Calculated properties

We ran LAK on r2SCAN geometries on a Zn atom (bonded to 4 O; to 5 O without the defect; 2.92 Å from the defect) at an O vacancy (charge +2; the missing O was bonded to 2 In and 1 Ga; nearest metals Ga at 2.1 Å, In at 2.4 Å, In at 2.4 Å, Zn at 2.9 Å and In at 3.5 Å) in a-InGaZnO (In:Ga:Zn = 10:1:1) (remark: such values missed their lab check; a learned potential made the glass) and found that its quadrupole coupling C_Q of ⁶⁷Zn is 17.5 MHz.

We ran r2SCAN meta-GGA on a Zn atom (bonded to 4 O; 3.55 Å from the defect) at interstitial H (charge -1; as H on metal; nearest metals Zn at 1.6 Å, Ga at 1.9 Å, Ga at 2.9 Å, Ga at 2.9 Å and Ga at 3.0 Å) in non-crystalline Ga-Zn oxide of metal composition Ga:Zn = 2:1 (remark: such values missed their lab check; a learned potential made the glass; usually not the lowest form at this charge) and found that its quadrupole coupling C_Q of ⁶⁷Zn is -11.2 MHz and its field-gradient asymmetry η is 0.62.